| Formula | Space group | Case | Functional | Result |
|---|---|---|---|---|
| C3 Ge2 | R3m | isolated sheet, 2 layers | rev-vdW-DF2 | mean distance to the nearest neighbour 1.807 Å; height between the outermost atoms 27.58 Å; mean spacing of the layers 15.44 Å |
| Mo1 N2 Ta1 | Imm2 | (100) slab, 4.3 Å film | PBEsol | mean distance to the nearest neighbour 2.098 Å; distance between the film's outermost nuclei 2.732 Å; shortest distance between two atoms 2.069 Å |
| TiTa3NbC5 | R3m | Pb substituting for Ta (site 3 of 3), 11.1% Pb | PBEsol | density of states within about 0.4 eV of the Fermi level 0.318 states/eV per atom |
| In3Al2GaSe4Te2 | - | sheet | PBE0@PBE | computed band gap 2.98 eV |